Calculated properties

Au8InAl2 (C2/m) by r2SCAN → average QTAIM atomic volume of Au 20.6 Å^3, average QTAIM atomic volume of In 16.6 Å^3, average QTAIM atomic volume of Al 6.3 Å^3
Pd6PtSi (R-3) by r2SCAN → average QTAIM atomic volume of Pd 16.0 Å^3, average QTAIM atomic volume of Pt 18.1 Å^3, average QTAIM atomic volume of Si 7.4 Å^3
LaPS4 (P21/c) by r²SCAN+rVV10 → average QTAIM atomic volume of La 21.1 Å^3, average QTAIM atomic volume of P 9.8 Å^3, average QTAIM atomic volume of S 30.3 Å^3
Rb3OsO4(OH)2 (P21/m) by r2SCAN → average QTAIM atomic volume of Rb 25.9 Å^3, average QTAIM atomic volume of Os 9.9 Å^3, average QTAIM atomic volume of O 16.5 Å^3, average QTAIM atomic volume of H 2.4 Å^3
CaMgPt2Si2 (P-3m1) by r2SCAN → average QTAIM atomic volume of Ca 13.8 Å^3, average QTAIM atomic volume of Mg 5.1 Å^3, average QTAIM atomic volume of Pt 28.3 Å^3, average QTAIM atomic volume of Si 16.5 Å^3
YPt2Zn5 (Immm) by r2SCAN → average QTAIM atomic volume of Y 15.9 Å^3, average QTAIM atomic volume of Pt 23.9 Å^3, average QTAIM atomic volume of Zn 14.7 Å^3
Mn3S4 (P-1) by r2SCAN → average QTAIM atomic volume of Mn 10.7 Å^3, average QTAIM atomic volume of S 24.0 Å^3
MgAlSi (P4/nmm) by r2SCAN → average QTAIM atomic volume of Mg 7.0 Å^3, average QTAIM atomic volume of Al 9.2 Å^3, average QTAIM atomic volume of Si 37.4 Å^3
Y2MnPt7P3 (I-4m2) by r2SCAN → average QTAIM atomic volume of Y 14.1 Å^3, average QTAIM atomic volume of Mn 10.4 Å^3, average QTAIM atomic volume of Pt 19.7 Å^3, average QTAIM atomic volume of P 14.1 Å^3
Nd2(C2O4)(HPO3)2·4H2O (P-1) by r2SCAN → average QTAIM atomic volume of Nd 16.0 Å^3, average QTAIM atomic volume of H 3.6 Å^3, average QTAIM atomic volume of C 5.0 Å^3, average QTAIM atomic volume of P 3.7 Å^3, average QTAIM atomic volume of O 17.3 Å^3
Li4Ni3Ti3Sn2O16 (P1) by r²SCAN+U → average QTAIM atomic volume of Li 3.0 Å^3, average QTAIM atomic volume of Ni 8.1 Å^3, average QTAIM atomic volume of Ti 6.7 Å^3, average QTAIM atomic volume of Sn 10.2 Å^3, average QTAIM atomic volume of O 13.2 Å^3
Ba2In3Bi4 (Cmce) by r²SCAN+rVV10 → average QTAIM atomic volume of Ba 29.8 Å^3, average QTAIM atomic volume of In 27.3 Å^3, average QTAIM atomic volume of Bi 39.6 Å^3
LiCu2O3 (Pmmn) by r2SCAN → average QTAIM atomic volume of Li 3.0 Å^3, average QTAIM atomic volume of Cu 9.3 Å^3, average QTAIM atomic volume of O 12.1 Å^3
Mn4SnO8 (C2/m) by r²SCAN+U → average QTAIM atomic volume of Mn 9.0 Å^3, average QTAIM atomic volume of Sn 9.7 Å^3, average QTAIM atomic volume of O 14.2 Å^3
Mn3NiAs4 (P2/m) by r2SCAN → average QTAIM atomic volume of Mn 11.2 Å^3, average QTAIM atomic volume of Ni 11.6 Å^3, average QTAIM atomic volume of As 21.1 Å^3
CoGaBrCl4 (P-1) by r²SCAN+U+rVV10 → average QTAIM atomic volume of Co 13.0 Å^3, average QTAIM atomic volume of Ga 11.1 Å^3, average QTAIM atomic volume of Br 33.9 Å^3, average QTAIM atomic volume of Cl 31.5 Å^3
C18H34N4O10U (P-1) by r²SCAN+rVV10 → average QTAIM atomic volume of N 8.2 Å^3, average QTAIM atomic volume of H 6.5 Å^3, average QTAIM atomic volume of U 14.6 Å^3, average QTAIM atomic volume of C 8.2 Å^3, average QTAIM atomic volume of O 16.1 Å^3
Sr2PtAl (Amm2) by r2SCAN → average QTAIM atomic volume of Sr 22.9 Å^3, average QTAIM atomic volume of Pt 46.2 Å^3, average QTAIM atomic volume of Al 27.9 Å^3
Co2Cr3O12 (Pbcn) by r²SCAN+U → average QTAIM atomic volume of Co 7.5 Å^3, average QTAIM atomic volume of Cr 7.3 Å^3, average QTAIM atomic volume of O 16.2 Å^3
TlCuSbSe3 (P21/m) by r²SCAN+rVV10 → average QTAIM atomic volume of Tl 29.0 Å^3, average QTAIM atomic volume of Cu 13.0 Å^3, average QTAIM atomic volume of Sb 20.4 Å^3, average QTAIM atomic volume of Se 30.0 Å^3
Cs2OsCl5F (I4mm) by r²SCAN+rVV10 → average QTAIM atomic volume of Cs 35.8 Å^3, average QTAIM atomic volume of Os 13.3 Å^3, average QTAIM atomic volume of Cl 29.5 Å^3, average QTAIM atomic volume of F 17.9 Å^3
Mg2AgN (Cmcm) by r2SCAN → average QTAIM atomic volume of Mg 5.7 Å^3, average QTAIM atomic volume of Ag 28.0 Å^3, average QTAIM atomic volume of N 20.1 Å^3
C11H14BrKN4O2Pt (C2/m) by r²SCAN+rVV10 → average QTAIM atomic volume of Br 46.0 Å^3
MgH2Se2O8 (P21/c) by r2SCAN → average QTAIM atomic volume of Mg 4.7 Å^3, average QTAIM atomic volume of H 1.6 Å^3, average QTAIM atomic volume of Se 8.2 Å^3, average QTAIM atomic volume of O 16.7 Å^3
Cr5CoRh6 (Immm) by r2SCAN → average QTAIM atomic volume of Cr 10.2 Å^3, average QTAIM atomic volume of Co 11.0 Å^3, average QTAIM atomic volume of Rh 16.3 Å^3
TiNi2Zn (Fm-3m) by r2SCAN → average QTAIM atomic volume of Ti 9.4 Å^3, average QTAIM atomic volume of Ni 13.8 Å^3, average QTAIM atomic volume of Zn 12.2 Å^3
BiSc2O2 (I4/mmm) by r2SCAN → average QTAIM atomic volume of Bi 40.7 Å^3, average QTAIM atomic volume of Sc 10.2 Å^3, average QTAIM atomic volume of O 12.3 Å^3
Sc2Ni3Ga9 (C2/c) by r2SCAN → average QTAIM atomic volume of Sc 11.6 Å^3, average QTAIM atomic volume of Ni 14.0 Å^3, average QTAIM atomic volume of Ga 15.9 Å^3
Na3MgHP2O8 (P-1) by r2SCAN → average QTAIM atomic volume of Na 8.3 Å^3, average QTAIM atomic volume of Mg 4.7 Å^3, average QTAIM atomic volume of H 1.1 Å^3, average QTAIM atomic volume of P 2.8 Å^3, average QTAIM atomic volume of O 15.7 Å^3
Ca2YPt3 (Cmmm) by r2SCAN → average QTAIM atomic volume of Ca 12.7 Å^3, average QTAIM atomic volume of Y 14.0 Å^3, average QTAIM atomic volume of Pt 28.8 Å^3
Ba3Ni2Sb4 (C2/m) by r²SCAN+rVV10 → average QTAIM atomic volume of Ba 30.1 Å^3, average QTAIM atomic volume of Ni 18.2 Å^3, average QTAIM atomic volume of Sb 39.5 Å^3
Na2Ba4Tc2O11 (Amm2) by r2SCAN → average QTAIM atomic volume of Na 8.1 Å^3, average QTAIM atomic volume of Ba 23.6 Å^3, average QTAIM atomic volume of Tc 9.6 Å^3, average QTAIM atomic volume of O 14.7 Å^3